First-principles data

crystal	symmetry	system	method	remark	result
Zn on Si's site near the interface of amorphous SiO2 on amorphous InGaZnO4	-	2.1 Å into the amorphous SiO2 from interface 2, at a site bonded to 4 O	DFT-HSE06	one site in one model; a metastable level; includes a wider rearrangement of the stack; involves a charge at which the stack's own anions bond to each other; not converged with the cell's size; this method missed its lab check	transition level above valence band of amorphous InGaZnO4 (0/-1) 1.91 eV; transition level below conduction band of amorphous InGaZnO4 (0/-1) 0.72 eV; transition level above valence band of amorphous SiO2 (0/-1) 2.92 eV; transition level below conduction band of amorphous SiO2 (0/-1) 4.55 eV
bare wurtzite ZnO(10-10)	-	ordered monolayer of the carboxylic acid C13H26O2 (R-COOH → RCOO* + H*, R = dodecyl, H* on a surface anion), 3.98 molecules per nm², 2 per cell	rev-vdW-DF2	this kind of calculation missed its lab check; such tilts were far too large	mean tilt of the tails from the surface normal 46.5 degrees
CuAl2 (copper dialuminide)	I4/mcm	free-standing 0.75 nm thick (101) film, 12-atomic-layer slab, both surfaces Al-terminated, unrelaxed spacing of 0.34 Å to the subsurface Cu layer, ordered Cl adlayer (4.3 atoms/nm²) on the top surface, T = 300 K, transport along [1-1-1]	DFT-r2SCAN	not checked against measurements	ballistic conductance per width (Fermi level shifted by -0.2 eV) 4.43 G₀/nm; ballistic conductance per width (Fermi level shifted by -0.1 eV) 4.72 G₀/nm; ballistic conductance per width (Fermi level shifted by +0.1 eV) 5.12 G₀/nm; ballistic conductance per width (Fermi level shifted by +0.2 eV) 4.12 G₀/nm
Ga2O3 (amorphous)	-	O atom (bonded to 3 Ga; 3.85 Å from the defect) at an O vacancy holding two H (charge +2; as one H on metal and a hydroxyl; the missing O was bonded to 3 Ga; nearest metals Ga at 1.8 Å, Ga at 1.9 Å, Ga at 2.3 Å, Ga at 3.0 Å and Ga at 3.7 Å)	LAK on r2SCAN geometries	such values missed their lab check; a learned potential made the glass	quadrupole coupling C_Q of ¹⁷O 4.42 MHz
*PFO → *PF + *O over Rh(100)	-	-	RPBE//rev-vdW-DF2	-	activation barrier from the adsorbed reactant 1.17 eV
tausonite (strontium titanium oxide)	-	Nb(Sr)	DD-RSH-CAM	-	distance from the Nb atom to its nearest neighbour, O (charge +3) 1.93 Å; displacement of the Nb atom from the lattice site (charge +3) 0.62 Å; distance from the Nb atom to its nearest neighbour, O (charge +2) 1.99 Å; displacement of the Nb atom from the lattice site (charge +2) 0.86 Å; distance from the Nb atom to its nearest neighbour, O (charge +1) 2.07 Å; displacement of the Nb atom from the lattice site (charge +1) 0.84 Å
(101)-oriented alpha-cristobalite SiO2 with 4.9 Q3 Si-OH surface sites per nm²	-	band of the symmetric Si-O stretch of O bonded to two Si (mixed with the symmetric Si-C stretch of CH3 bonded to Si; motion of the slab's own bonds; one mode per cell) at the reacting site after the step O-H* + SiMe2(NMe2)2 → O-SiMe2(NMe2)* + HNMe2, 1.6 nm² supercell	r2SCAN+rVV10	the product may have lower forms	mean length of the stretching bonds 1.627 Å; Cartesian force constant between the bond's two atoms (along the bond) 25.5 eV/Å²
polar Pca2_1 Hf0.5Zr0.5O2(001) slab between the Ti faces of two TiN(111) electrodes shorted together	-	8 cation planes thick, ordered alloy, rock-salt TiN strained to fit the film, abrupt single-domain model, polarization counted from cubic fluorite, with Sc in place of all the outermost cations and 1/2 O removed for each outermost cation at its top interface, polarized toward the top interface, at the interface that the polarization points away from	r2SCAN+rVV10	not checked against measurements; the film became distorted at an interface	areal density of contacts from the film's Hf to the electrode's Ti 12.6 per nm²; shortest length of contacts from the film's Hf to the electrode's Ti 2.93 Å; mean length of contacts from the film's Hf to the electrode's Ti 3.39 Å
monoclinic zirconium oxide	P21/c	(O(i)–Hf(Zr)) defect complex, charge +2, atom: Zr with 8 O at 2.05 to 2.29 Å, 2.3 Å from the defect	PBEsol ΔSCF on r2SCAN geometries	such values missed their lab check, which had only other elements	core-level Zr 3d binding-energy shift (relative to the perfect crystal) 0.57 eV
Si2H6* → SiH3SiH2* + H* on Ru/Si-terminated CsCl-type RuSi(110) with 14.4 Si/nm² preadsorbed	-	0.97 nm² surface supercell	RPBE//rev-vdW-DF2	the reactant is unbound in this method, so this means little	activation barrier from the adsorbed reactant 0.83 eV
β-Si3N4(0001) terminated with 6.0 NH2 and 6.0 NH groups per nm²	-	reaction N-H* + PO(OMe)3 → N-PO(OMe)2* + MeOH (first ligand exchange), 1.50 nm² surface cell	HSE06-D3(BJ)//r2SCAN+rVV10	not checked against measurements	adsorption energy before reaction (negative if bound) -0.69 eV; reaction energy (from the separated reactants to the separated products) -0.41 eV; reaction energy (from the separated reactants to the separated products, at the best site found) -0.55 eV; reaction energy (from the separated reactants to the adsorbed products, before desorption) -0.78 eV; desorption energy of the gaseous product 0.37 eV
bimolecular gas-phase exchange GaH(C2H5)2 + AlH3 → GaH2(C2H5) + AlH2(C2H5)	-	-	ωB97X-D3(BJ)	-	Ga-C distance (reacting bond in the first reactant) 1.97 Å; Ga-C Mayer bond order (reacting bond in the first reactant) 1.01; Hirshfeld charge on the Ga in the first reactant 0.46 e; Al-H distance (reacting bond in the second reactant) 1.59 Å; Al-H Mayer bond order (reacting bond in the second reactant) 0.95; Hirshfeld charge on the Al in the second reactant 0.49 e